Simulation summary

Formula & Space group & Case & Functional & Remark & Result \\
\hline
amorphous GaZnO_x (Ga/Zn = 1/5) & - & O atom (bonded to 4 Zn; 3.05 Å from the defect) at an O vacancy (charge 0; the missing O was bonded to 4 Zn; nearest metals Zn at 1.6 Å, Zn at 1.7 Å, Zn at 1.7 Å, Zn at 1.9 Å and Zn at 3.7 Å) & r²SCAN & not checked against measurements; a learned potential made the glass; with the core hole its sign may differ & O 1s XPS binding energy shift (initial-state approximation) referenced to the mean of all O sites in the defect-free film -0.07 eV; initial-state oxygen 1s core-electron binding energy minus that of the same atom without the defect 0.10 eV \\
bare W(110) & - & reaction AlMe2(OiPr) → AlMe(OiPr)* + Me* (AlMe2(OiPr) = isopropoxodimethylaluminium) at a full inhibitor layer of butanethiol (bound by BuSH → C4H9* + S* + ½ H2; 2.7 per nm²), 1.48 nm² cell & optB88-vdW//r2SCAN+rVV10 & not checked against measurements; from a constrained structure, not a true saddle; the inhibitors move aside, over an unknown barrier; the top may be a constrained point on the way into the layer & TS energy relative to separated reactants -0.39 eV; ΔE‡ shift of the TS level by the inhibitor (inhibited − uninhibited, best site on each) 2.15 eV \\
*CH$_3$OH + *Br → *CH$_3$O + *HBr on Mo(110) & - & - & harmonic transition-state theory on RPBE//rev-vdW-DF2 & - & log10 of the forward rate constant in s⁻¹ at 200 °C, per site at unit coverages -2.3; log10 of the forward rate constant in s⁻¹ at 300 °C, per site at unit coverages 0.3; log10 of the forward rate constant in s⁻¹ at 400 °C, per site at unit coverages 2.1; log10 of the reverse rate constant in s⁻¹ at 300 °C, per site at unit coverages 9.9 \\
Os2Al3 & I4/mmm & (101) top surface, current in that plane and perpendicular to [010], single crystal with fully diffuse surfaces & r2SCAN + a Boltzmann size-effect model & not checked against measurements; its bulk resistivity comes from a calculation that missed its lab check & resistivity at 295 K for a film thickness of 5 nm 82.4 micro-ohm cm; resistivity at 295 K for a film thickness of 10 nm 61.8 micro-ohm cm; resistivity at 295 K for a film thickness of 20 nm 50.6 micro-ohm cm \\
sublimation Rh2(C11H19N2)4(s) → Rh2(C11H19N2)4(g) (C11H19N2 has SMILES CC(C)(C)c1cc(C(C)(C)C)[n-]n1) & - & molecular crystal, sp. gr. C2/c, Z(primitive) = 2 & rev-vdW-DF2 & this method missed its lab check on differences between like compounds & Δ_subE_ZPE -1.9 kJ mol⁻¹ \\
aqueous conversion of [Al(C4H4O6)(H2O)4]⁺ (octahedral, singlet, ligand bound by 1 alcohol O and 1 carboxyl O, protonated at alcohol O and carboxyl O) to [Al(C4H4O6)(H2O)3]⁺ (octahedral, singlet, ligand bound by 1 alcohol OH and 2 carboxyl O, protonated at alcohol O and coordinated alcohol O) & - & balanced by liquid water; ligand, in any protonation state: L-tartrate & PBE0-D3(BJ)/SMD//B3LYP-D4 with no outer waters & not checked against measurements & standard-state Gibbs free energy change (25 °C) 8.0 kJ mol⁻¹ \\
gas-phase dissociative ionization e⁻ + SiH3(SMe) → SiH2(SMe) + H⁺ + 2 e⁻ & - & - & CCSD(T)//ωB97X-D3(BJ) & not checked against measurements & thermodynamic threshold (T = 0 K) 17.40 eV \\
amorphous InGaZnO4 of low density (4.75 g/cm³) & - & O atom (bonded to 2 In and 2 Zn; 3.54 Å from the defect) at an O vacancy holding one H (charge -1; as H on metal; the missing O was bonded to 1 In, 1 Ga and 1 Zn; nearest metals In at 1.7 Å, Zn at 1.8 Å, Ga at 2.3 Å, In at 3.7 Å and In at 4.2 Å) & r²SCAN & not checked against measurements; a learned potential made the glass; metals trap two of the electrons, and in HSE06 such forms are almost never as stable as charge +1; without the cell's charged background, about 0.2 eV higher per unit of positive charge; with the core hole its sign may differ & O 1s XPS binding energy shift (initial-state approximation) referenced to the mean of all O sites in the defect-free film 0.03 eV; initial-state oxygen 1s core-electron binding energy minus that of the same atom without the defect -0.26 eV \\